Calculated properties

transition-state theory on r²SCAN+rVV10 predicts that the reaction GaCl3(g) + H* → GaCl2* + HCl(g) (exchange with a surface group; the two bonds swap partners) at a surface Ge atom on hydrogen-covered germanium (110) surface (1.36 nm² cell) (remark: not checked against measurements) has a log10 of the reaction rate per free site in s⁻¹ from the gas at 1 Torr and 300 °C of -3.9, a log10 of the reaction rate per free site in s⁻¹ from the gas at 1 Torr and 400 °C of -3.0, a log10 of the reaction rate per free site in s⁻¹ from the gas at 1 Torr and 500 °C of -2.3, a lg(k/s⁻¹), adsorbed state → TS, at 300 °C of 1.7, a lg(k/s⁻¹), adsorbed state → TS, at 400 °C of 3.4 and a lg(k/s⁻¹), adsorbed state → TS, at 500 °C of 4.7.
transition-state theory on RPBE//r²SCAN+rVV10 predicts that the ligand transfer F* + HBr → Br* + HF, which hands Br to a top Si atom (originally bonded to 3 O and 1 F) on SiO$_{2}$(101) (α-cristobalite) with 4.9 F nm⁻² (1.63 nm² cell) (remark: r2SCAN+rVV10 missed its lab check on barriers) has a log10 of the reaction rate per free site (s⁻¹) from the gas at 1 Torr and 150 °C of -20.2, a log10 of the reaction rate per free site (s⁻¹) from the gas at 1 Torr and 250 °C of -15.9 and a log10 of the reaction rate per free site (s⁻¹) from the gas at 1 Torr and 350 °C of -12.9.
transition-state theory on RPBE//r²SCAN+rVV10 gives the etch step (*N)2(*NH)SiF + H2O(g) → (*N)(*NH)SiF(OH) + *NH (H2O breaking the Si-N back bond (to *N)) on amorphous Si3N4 with 4.3 F and 4.3 NH per nm² (at the Si that starts bonded to F at 1.59, N at 1.69, N at 1.80 and N at 1.84 Å, whose 1.84 Å bond breaks, 1.16 nm² cell) (remark: r2SCAN+rVV10 missed its lab check on barriers; its edge-sharing tetrahedra may be unusually reactive; one patch of a glass that a learned potential made; one site of one small amorphous model; the surface is metastable, as it has a lower form) a log10 of the reaction rate per free site in s⁻¹ from the gas phase at 1 Torr and 25 °C of -21.0, a log10 of the reaction rate per free site in s⁻¹ from the gas phase at 1 Torr and 250 °C of -11.3, a log10 of the reaction rate per free site in s⁻¹ from the gas phase at 1 Torr and 600 °C of -6.0 and a log₁₀[k(25 °C)/s⁻¹] for reaction from the adsorbed complex of -12.7.
transition-state theory on ωB97M-V//r²SCAN+rVV10 predicts that the reaction O-H* + SnCl4 → O-SnCl3* + HCl (first ligand exchange) on hydroxylated β-Ga$_{2}$O$_{3}$(010) surface (5.8 terminal OH nm⁻², 5.8 bridging OH nm⁻²) (1.37 nm² cell) (remark: r2SCAN+rVV10 missed its lab check on barriers) has a log10 of the reaction rate per free site in s⁻¹ from the gas at 1 Torr and 400 °C of 2.7, a lg(k/s⁻¹), adsorbed state → TS, at 100 °C of -5.2, a lg(k/s⁻¹), adsorbed state → TS, at 200 °C of -1.5, a lg(k/s⁻¹), adsorbed state → TS, at 300 °C of 1.0 and a lg(k/s⁻¹), adsorbed state → TS, at 400 °C of 2.7.
transition-state theory on RPBE//r²SCAN+rVV10 gives the etch step (*Si)3CH + HCl(g) → (*Si)3CCl + H2(g) (HCl replacing H) on H-covered 4H-SiC(000$\bar{1}$) with one adatom bound to each topmost C (0.98 nm² cell) (remark: r2SCAN+rVV10 missed its lab check on barriers; on the hexagonally stacked one of this polytype's two terraces) a log10 of the reaction rate per free site in s⁻¹ from the gas phase at 1 Torr and 25 °C of -54.1, a log10 of the reaction rate per free site in s⁻¹ from the gas phase at 1 Torr and 250 °C of -29.0 and a log10 of the reaction rate per free site in s⁻¹ from the gas phase at 1 Torr and 600 °C of -15.4.
transition-state theory on ωB97M-V//r²SCAN+rVV10 predicts that the reaction H2O(g) + CH3* → OH* + CH4(g) (exchange with a surface group; the molecule's H atom bonds to the surface group's C atom, and the rest of the molecule stays on the surface) at a surface In atom on otherwise H-covered InN(0001) (H on three top atoms in four, a neighbouring In bears H, 1.30 nm² cell) (remark: not checked against measurements) has a log10 of the reaction rate per free site in s⁻¹ from the gas at 1 Torr and 400 °C of 3.9, a log10 of the reaction rate per free site in s⁻¹ from the gas at 1 Torr and 550 °C of 3.6, a log10 of the reaction rate per free site in s⁻¹ from the gas at 1 Torr and 700 °C of 3.4, a lg(k/s⁻¹), adsorbed state → TS, at 400 °C of 6.4, a lg(k/s⁻¹), adsorbed state → TS, at 550 °C of 7.5 and a lg(k/s⁻¹), adsorbed state → TS, at 700 °C of 8.2.
transition-state theory on RPBE//r²SCAN+rVV10 predicts that the etch step CH2F2(g) → CH2F (on 1 As) + F (on 1 Ga) (CH2F2 breaking its C-F bond) on clean GaAs(110) surface (1.35 nm² cell) (remark: not checked against measurements) has a log10 of the reaction rate per free site in s⁻¹ from the gas phase at 1 Torr and 25 °C of -19.3, a log10 of the reaction rate per free site in s⁻¹ from the gas phase at 1 Torr and 250 °C of -10.3 and a log10 of the reaction rate per free site in s⁻¹ from the gas phase at 1 Torr and 600 °C of -5.2.
transition-state theory on HSE06-D3(BJ)//r²SCAN+rVV10 predicts that the reaction GaH(g) + H* → GaH2* (insertion in a surface bond) at a surface N atom on AlN(000$\bar{1}$) surface with hydrogen adatoms (H on three top atoms in four, 1.00 nm² cell) (remark: not checked against measurements) has a log10 of the reaction rate per free site in s⁻¹ from the gas at 1 Torr and 1100 °C of 4.1, a log10 of the reaction rate per free site in s⁻¹ from the gas at 1 Torr and 1350 °C of 4.1, a log10 of the reaction rate per free site in s⁻¹ from the gas at 1 Torr and 1600 °C of 4.0, a lg(k/s⁻¹), adsorbed state → TS, at 1100 °C of 8.5, a lg(k/s⁻¹), adsorbed state → TS, at 1350 °C of 9.2 and a lg(k/s⁻¹), adsorbed state → TS, at 1600 °C of 9.8.
transition-state theory on ωB97M-V//r²SCAN+rVV10 predicts that the reaction O-SiCl3* + H2O → O-SiCl2(OH)* + HCl (co-reactant's ligand exchange; following O-H* + SiCl4 → O-SiCl3* + HCl; the grafted Si is bonded to one O of the surface) on amorphous InGaZnO4 with 6.9 OH per nm² (1.16 nm² cell) (remark: r2SCAN+rVV10 missed its lab check on barriers; a lower path may exist; one patch of a glass that a learned potential made) has a log10 of the reaction rate per free site in s⁻¹ from the gas at 1 Torr and 100 °C of -7.6, a log10 of the reaction rate per free site in s⁻¹ from the gas at 1 Torr and 200 °C of -5.8, a log10 of the reaction rate per free site in s⁻¹ from the gas at 1 Torr and 300 °C of -4.6, a log10 of the reaction rate per free site in s⁻¹ from the gas at 1 Torr and 400 °C of -3.8, a lg(k/s⁻¹), adsorbed state → TS, at 100 °C of -5.2 and a lg(k/s⁻¹), adsorbed state → TS, at 200 °C of -1.5.
transition-state theory on HSE06-D3(BJ)//r²SCAN+rVV10 predicts that the ligand transfer F* + GeCl4 → Cl* + GeFCl3, which hands Cl to a top Al atom (originally bonded to 2 O and 2 F) on fluorinated α-Al$_{2}$O$_{3}$ (0001) surface with an F coverage of 10.2 nm⁻² (1.37 nm² cell) (remark: r2SCAN+rVV10 missed its lab check on barriers; the products lie above the transition state; the starting site has a lower form) has a log10 of the reaction rate per free site (s⁻¹) from the gas at 1 Torr and 150 °C of 0.2, a log10 of the reaction rate per free site (s⁻¹) from the gas at 1 Torr and 250 °C of 0.3, a log10 of the reaction rate per free site (s⁻¹) from the gas at 1 Torr and 350 °C of 0.4, a log10 of the rate coefficient in s⁻¹ for crossing the activation barrier from the adsorbed state, 150 °C of 6.8, a log10 of the rate coefficient in s⁻¹ for crossing the activation barrier from the adsorbed state, 250 °C of 7.8 and a log10 of the rate coefficient in s⁻¹ for crossing the activation barrier from the adsorbed state, 350 °C of 8.5.
transition-state theory on HSE06-D3(BJ)//r²SCAN+rVV10 predicts that the etch step (*Si)2(*SiI)SiI + HF(g) → (*Si)2(*SiI)SiF + HI(g) (HF replacing I) on I/Si(100)-(2×1) with I-Si-Si-I dimers (1.18 nm² cell) (remark: r2SCAN+rVV10 missed its lab check on barriers; includes the strain of a crowded layer) has a log10 of the reaction rate per free site in s⁻¹ from the gas phase at 1 Torr and 25 °C of -15.9, a log10 of the reaction rate per free site in s⁻¹ from the gas phase at 1 Torr and 250 °C of -7.8, a log10 of the reaction rate per free site in s⁻¹ from the gas phase at 1 Torr and 600 °C of -3.4, a log₁₀[k(25 °C)/s⁻¹] for reaction from the adsorbed complex of -10.4 and a log₁₀[k(250 °C)/s⁻¹] for reaction from the adsorbed complex of -1.1.
transition-state theory on HSE06-D3(BJ)//r²SCAN+rVV10 with a ωB97M-V cluster correction predicts that the etch step (*Ge)2(*SiH)Ge• + CH3Cl(g) → (*Ge)2(*SiH)GeCl + CH3(g) (the dangling bond taking Cl from CH3Cl) on Si0.5Ge0.5(100)-(2×1), with one H on each dimer atom (1.22 nm² cell) (remark: r2SCAN+rVV10 missed its lab check on barriers; one random arrangement of the alloy; semilocal DFT tends to lower or remove radicals' barriers) has a log10 of the reaction rate per free site in s⁻¹ from the gas phase at 1 Torr and 25 °C of -6.1, a log10 of the reaction rate per free site in s⁻¹ from the gas phase at 1 Torr and 250 °C of -1.8, a log10 of the reaction rate per free site in s⁻¹ from the gas phase at 1 Torr and 600 °C of 0.7, a log₁₀[k(25 °C)/s⁻¹] for reaction from the adsorbed complex of -0.8, a log₁₀[k(250 °C)/s⁻¹] for reaction from the adsorbed complex of 5.1 and a log₁₀[k(600 °C)/s⁻¹] for reaction from the adsorbed complex of 8.2.
transition-state theory on HSE06-D3(BJ)//r²SCAN+rVV10 gives the etch step (*C)2(*CH)CH + H2O(g) → (*C)(*CH)CH(OH) + *CH (H2O breaking the C-C back bond) on C(100)-(2×1):H diamond with one H per dimer C (1.01 nm² cell) (remark: r2SCAN+rVV10 missed its lab check on barriers) a log10 of the reaction rate per free site in s⁻¹ from the gas phase at 1 Torr and 25 °C of -87.2, a log10 of the reaction rate per free site in s⁻¹ from the gas phase at 1 Torr and 250 °C of -48.4, a log10 of the reaction rate per free site in s⁻¹ from the gas phase at 1 Torr and 600 °C of -27.6 and a log₁₀[k(25 °C)/s⁻¹] for reaction from the adsorbed complex of -81.1.
transition-state theory on HSE06-D3(BJ)//r²SCAN+rVV10 predicts that the reaction Sb(CH3)3(g) → Sb(CH3)2* + CH3* (dissociative adsorption; Sb(CH3)2 goes to the P atom and CH3 to the Ga atom) at the two atoms of one dimer (bare Ga and bare P) on clean GaP(001)-2×4 with heterodimers (2.36 nm² cell) (remark: r2SCAN+rVV10 missed its lab check on barriers) has a log10 of the reaction rate per free site (s⁻¹) from the gas phase at 1 Torr and 400 °C of -1.9, a log10 of the reaction rate per free site (s⁻¹) from the gas phase at 1 Torr and 550 °C of -1.1, a log10 of the reaction rate per free site (s⁻¹) from the gas phase at 1 Torr and 700 °C of -0.5, a log10(k$_{f}$/s⁻¹) at 400 °C starting from the adsorbed pre-reaction complex of 0.7, a log10(k$_{f}$/s⁻¹) at 550 °C starting from the adsorbed pre-reaction complex of 2.8 and a log10(k$_{f}$/s⁻¹) at 700 °C starting from the adsorbed pre-reaction complex of 4.4.